First-principles data

When Al(111) grown on Bi$_4$O$_7$(100), lattice match 2 is calculated with r2SCAN+rVV10, the shortest nearest-neighbour distance across the interface is 1.71 Å and the interface dipole potential is -1.59 eV.